## Nd3Cu4Ge4 (Immm)
DFT-r2SCAN results
states at the Fermi level: 0.21 per eV per atom

## VOF3 (P212121)
r2SCAN+rVV10 shifted to the HSE06 gap results
refractive index at 589 nm (along a): 1.93
refractive index at 589 nm (along b): 1.96
refractive index at 589 nm (along c): 2.01

## Sr3Ag2Au9 (Immm)
DFT-r2SCAN results
nearest neighbours (Au–Au): 2.72 Å
nearest neighbours (Ag–Au): 2.86 Å
nearest neighbours (Sr–Au): 3.24 Å

## AgSO4·H2O (P-1)
DFT-r2SCAN results
elastic constant (C44): 14.6 GPa
elastic constant (C55): 15.2 GPa
elastic constant (C66): 25.0 GPa
elastic constant (C14): 5.5 GPa
elastic constant (C15): 0.6 GPa
elastic constant (C16): 3.6 GPa

## Cs2PtI4Br2 (I4/mmm)
r2SCAN+rVV10 shifted to the HSE06 gap results
refractive index at 589 nm (across c): 3.05
refractive index at 589 nm (along c): 2.43

## Li4MgPt2Zn (P-4m2)
DFT-r2SCAN results
quadrupole coupling size (Zn): 0.390 MHz
highest NQR line (Zn): 0.117 MHz

## MnPd6In (I4mm)
DFT-r2SCAN results
volume: 15.4 Å³/atom

## Sr2NiTeO6 (P2_1/c)
r2SCAN+U results
energy above hull: 0.0 meV/atom
density: 6.11 g/cm³
formation energy with spin-orbit coupling: -2.221 eV/atom
experimental value: Sr2NiTeO6 (monoclinic distorted perovskite, C2/m): density 6.15 g/cm³ (X-ray density, X-ray diffraction)

## SrNbO2N (P4mm)
DFT-r2SCAN results
volume: 14.0 Å³/atom

## Ca5PtGa2 (I4/mcm)
DFT-r2SCAN results
resistivity times mean free path along worst axis: 36.1 ×10⁻¹⁶ Ω m²

## RhGeS3 (C2/m)
r2SCAN+rVV10 results
mean electron mass: 0.53 m_e

## LaBi3O4Cl4 (Amm2)
DFT-r2SCAN results
mean Bader basin volume (La): 18.4 Å³
mean Bader basin volume (Bi): 18.7 Å³
mean Bader basin volume (O): 12.2 Å³
mean Bader basin volume (Cl): 26.8 Å³

## SrPb2SnCl8 (Pmmm)
r2SCAN+rVV10 shifted to the HSE06 gap results
refractive index at 589 nm (along a): 2.09
refractive index at 589 nm (along b): 2.10
refractive index at 589 nm (along c): 2.10

## NiPdNbTe3 (P2_1/m)
r2SCAN+rVV10 results
states at Fermi level with spin-orbit coupling: 0.46 per eV per atom

## Sc4Ti2In3N3 (C2/c)
DFT-r2SCAN results
resistivity times mean free path along worst axis: 94.9 ×10⁻¹⁶ Ω m²

## C14H14CoN2O4 (P-1)
DFT-HSE06 results
theoretical band gap: 2.91 eV